Calculated properties

With HSE06 hybrid DFT, we obtain for Na3Ca3AlP4 in P63mc a calculated smallest direct band-gap energy Eg,dir of 1.91 eV and a calculated fundamental gap including spin–orbit effects of 1.91 eV.

Calculations on BaCaPt10 in Pmmm, orthorhombic with r2SCAN meta-GGA yield a real part of the dielectric function at 633 nm of -7.7 and an imaginary permittivity ε″ at 633 nm of 22.

Calculations on Br2GeSc2 in R-3m, rhombohedral with r²SCAN+rVV10 yield a calculated energy band gap of 0.09 eV.

With r2SCAN meta-GGA, we obtain for Tb2CoGe2 in C2/m a 5d-projected local density of states at the Fermi level per eV per terbium atom of 0.46, a 3d-projected local density of states at the Fermi level per eV per cobalt atom of 0.87, a 4s-projected local density of states at the Fermi level per eV per germanium atom of 0.014 and a 4p-projected local density of states at the Fermi level per eV per germanium atom of 0.21.

Calculations on CrO6PrTe in P-31c, trigonal with r²SCAN+U shifted to the HSE06 gap yield a refractive index for 589 nm light polarised normal to the c axis of 1.98 and a refractive index for 589 nm light polarised parallel to the c-axis of 1.92.

Calculations on DyS4TbTl2 in P2/m, monoclinic with r²SCAN+rVV10 (remark: 4f levels left out) yield a calculated energy band gap of 1.73 eV.

With r2SCAN meta-GGA, we obtain for AsCdPSi in Cc, monoclinic an effective electron mass at 2° to the a direction of 0.30 m_e, an effective electron mass in the b direction of 0.31 m_e and an electron effective mass me* at 2° from the (001) normal of 0.67 m_e.

With r2SCAN meta-GGA, we obtain for Ga4Ti2Y in I4/mmm, tetragonal a closest Ga–Ga contact distance of 2.60 Å, a closest Ti–Ti contact distance of 2.76 Å and an Y–Ga nearest-neighbor distance of 2.89 Å.

With r2SCAN meta-GGA, we obtain for Ir3Zn in C2/m, monoclinic a V/N of 14.0 A^3/atom.

Calculations on K4CePa3O12 in Im-3m with r2SCAN meta-GGA yield an unscreened intraband plasma energy of 2.04 eV, an energy of the lowest plasmon mode of 0.98 eV, a width Δ(ħω) of the transparency band above the plasmon of 2.05 eV, a percentage of solar radiation absorbed by an opaque slab of 83 %, a T_lum (film thickness 10 nm) of 96 % and a mean imaginary part of the interband dielectric function from 800 to 2500 nm of 0.15.

Calculations on In3Ir2La3 in P-62m, hexagonal with r2SCAN meta-GGA (remark: metallic, and in good metals electrons carry most of the heat) yield a ratio of bulk modulus to shear modulus of 3.21, a compressional wave velocity of 3.40 km/s, a transverse speed of sound of 1.60 km/s, an average acoustic velocity of 1.80 km/s, a Debye temperature (ΘD) of 181 K and an amorphous limit of the lattice thermal conductivity of 0.42 W/mK.

Calculations on Ag2Bi5Ca5 in C2/m, monoclinic with r²SCAN+rVV10 yield an Ag 4d PDOS per atom integrated over occupied states of 9.9, an occupied Ag 4d band center relative to the Fermi level of -5.31 eV, a Bi 6s PDOS per atom integrated over occupied states of 1.8, an occupied Bi 6s band center relative to the Fermi level of -11.01 eV, a Bi 6p PDOS per atom integrated over occupied states of 4.4 and an occupied Bi 6p band center relative to the Fermi level of -2.40 eV.

With r2SCAN meta-GGA, we obtain for Ga8Pt6Zn in R-3, rhombohedral a mean imaginary part of the interband dielectric function from 800 to 2500 nm of 18.

Calculations on CaO10P2Sn2 in Fddd, orthorhombic with r2SCAN meta-GGA yield a G-modulus of 61.6 GPa, a Young's modulus E of 159 GPa, a lateral contraction ratio ν of 0.29, a calculated density of 4.56 g/cc, a K of 124 GPa and a universal anisotropy index A^U of 0.27.

Calculations on C12H8FeMoN2O4 in P21/m, monoclinic with r²SCAN+rVV10 yield a V/N of 10.2 A^3/atom.

Calculations on As6Ca3Ce2Ti in C2/m, monoclinic with r2SCAN meta-GGA yield an electron effective mass at 6° from [101] of 1.3 m_e, an effective electron mass in the b direction of 1.8 m_e and an electron effective mass at 6° from [10−1] of 2.6 m_e.

Calculations on ruthenium-99 Mössbauer spectra of Ga3RuTb in Pm-3m, cubic with r2SCAN meta-GGA yield a Ru isomer shift relative to Ru metal of -0.42 mm/s, an electric quadrupole interaction parameter eQV_zz for ruthenium of 0.23 mm/s, a zz component of the Ru electric-field-gradient tensor in its principal axis system of 3.03 ×10²¹ V/m² and a ruthenium electric field gradient (EFG) asymmetry parameter of 0.00.

With r2SCAN meta-GGA, we obtain for Au8CaSb3 in P1, triclinic an average net Bader charge per Ca atom of 1.48 e, an average net Bader charge per Au atom of -0.33 e and an average net Bader charge per Sb atom of 0.39 e.

Calculations on LaRh2Sn2 in P4/nmm, tetragonal with r2SCAN meta-GGA yield a reflectance at 450 nm of 45 %, a reflectance at 550 nm of 49 %, a reflectance at 633 nm of 47 % and a reflectance at 650 nm of 47 %.

With r2SCAN meta-GGA, we obtain for Ni5Y2Zn5 in Pmmm, orthorhombic a ⟨V_Bader⟩(Y) of 15.3 Å^3, a ⟨V_Bader⟩(Ni) of 14.5 Å^3 and a ⟨V_Bader⟩(Zn) of 14.7 Å^3.

With HSE06 hybrid DFT, we obtain for O4ScVZn in C2/m, monoclinic a calculated energy band gap of 2.61 eV.

Calculations on Co3IrSc4 in Pmmm, orthorhombic with r2SCAN meta-GGA yield a V/N of 15.8 A^3/atom.

With r2SCAN meta-GGA, we obtain for Ti3NbRh4 in Pmma a L* of 78, an a* coordinate in CIELAB color space of 3, a CIELAB yellow-blue coordinate b* of 3 and a CIELAB chroma C* of 4.

With r2SCAN meta-GGA, we obtain for IrRhSr2Zn6 in R-3m, rhombohedral a Rh 4d PDOS per atom integrated over occupied states of 9.0, an occupied Rh 4d band center relative to the Fermi level of -2.63 eV, an Ir 5d PDOS per atom integrated over occupied states of 8.7, an occupied Ir 5d band center relative to the Fermi level of -2.65 eV, a Zn 3d PDOS per atom integrated over occupied states of 10 and an occupied Zn 3d band center relative to the Fermi level of -7.29 eV.

With r²SCAN+rVV10 shifted to the HSE06 gap, we obtain for C5H4O2 in Pna21, orthorhombic a refractive index n along [100] at λ = 589 nm of 1.88, a refractive index n along [010] at λ = 589 nm of 1.68 and a refractive index for 589 nm light polarised parallel to the c-axis of 1.92.

Calculations on O8P2SnSr in C2/c, monoclinic with r2SCAN meta-GGA yield a ratio of bulk modulus to shear modulus of 1.62, a compressional wave velocity of 5.76 km/s, a transverse speed of sound of 3.35 km/s, an average acoustic velocity of 3.72 km/s, a Debye temperature (ΘD) of 466 K and an amorphous limit of the lattice thermal conductivity of 1.2 W/mK.

With r2SCAN meta-GGA, we obtain for GeHfMo in Pnma, orthorhombic a reflectance at 450 nm of 50 %, a reflectance at 550 nm of 52 %, a reflectance at 633 nm of 51 % and a reflectance at 650 nm of 51 %.

Calculations on RhPt9Sn2 in P4/mmm with r2SCAN meta-GGA (remark: metallic, and in good metals electrons carry most of the heat) yield a ratio of bulk modulus to shear modulus of 3.81, a compressional wave velocity of 4.12 km/s, a transverse speed of sound of 1.81 km/s, an average acoustic velocity of 2.05 km/s, a Debye temperature (ΘD) of 242 K and an amorphous limit of the lattice thermal conductivity of 0.68 W/mK.

With r2SCAN meta-GGA, we obtain for CoCuZr6 in I4/mmm, tetragonal a L* of 81, an a* coordinate in CIELAB color space of 3, a CIELAB yellow-blue coordinate b* of 4 and a CIELAB chroma C* of 5.

Calculations on Cd2F9Fr3K in P-3m1, trigonal with r2SCAN meta-GGA yield an on-site magnetic moment m_Cd of 0.11 μB.

Calculations on BrO2SbV in P21/m, monoclinic with r²SCAN+U shifted to the HSE06 gap yield a refractive index at 589 nm for light polarized at 27° to a of 2.15, a refractive index n along [010] at λ = 589 nm of 2.22 and a refractive index (589 nm, 10° from c) of 2.28.

Calculations on calcium diantimonide (CaSb2) in Cmcm, orthorhombic with r²SCAN+rVV10 yield an interband ε2 at 0.5 eV of 46, an interband ε2 at 0.75 eV of 41, an interband ε2 at 1 eV of 29, an interband ε2 at 1.25 eV of 22, an interband ε2 at 1.5 eV of 18 and an interband ε2 at 2 eV of 14.